First-principles data

Within DFT-r2SCAN, orthorhombic intermetallic Ti₅Sn in Cmmm, orthorhombic is found to have a cell parameter a of 4.059 Å, a cell length b of 13.17 Å, a lattice parameter c of 3.994 Å, a mass per unit volume of 5.569 g/cc, an average nearest-neighbor distance of 2.847 Å and a shortest interatomic distance of 2.847 Å.

Within r2SCAN+D3(BJ), monoclinic In₃GaSe₃S in Pm, monoclinic is found to have a direction-averaged hole mass mh (harmonic mean) of 0.285 mₑ.

In incorporated on the Al sublattice in orthorhombic gallium aluminum phosphide (Ga₃AlP₄) in I2₁2₁2₁, orthorhombic (1/4 substitution) was studied in DFT-HSE06 (remark: doubtful: it includes the strain energy of another functional's geometry), where its substitution energy E_sub equals 0.97 eV.

Within DFT-PBEsol, Sb incorporated on the Si sublattice in tetragonal yttrium gold silicide (YAu₂Si₂) in I4/mmm, tetragonal (1/10 substitution) is found to have a substitution energy E_sub of 1.03 eV.

The neutral B interstitial in hexagonal intermetallic CoNi₇ in P-6m2, hexagonal (24 atoms/cell) was studied in DFT-HSE06 (remark: doubtful: the run may have ended in a false, metastable or unconverged electronic or spin state), where its N(E) within ~0.4 eV of EF equals 0.257 states/eV per atom, its spin polarisation near the Fermi level equals -10.20 %, its total magnetic moment per cell equals 21.78 Bohr magnetons and its highest spin moment of any atom equals 2.240 Bohr magnetons.

monoclinic Ca₅S₄Se in C2/m, monoclinic was studied in HSE12s, where its calculated band gap Eg equals 3.31 eV.

tetragonal intermetallic SrRhAuGa₂(110) surface in P4/nmm, tetragonal (6.5 Å thick film) was studied in DFT-HSE06 (remark: doubtful: it includes the strain energy of another functional's geometry), where its surface energy γ equals 1.06 J/m2.

hexagonal intermetallic HfCo₂Ga in P6₃/mmc, hexagonal was studied in DFT (LDA) (remark: doubtful: it includes the strain energy of another functional's geometry), where its ΔHf equals -0.45 eV/atom.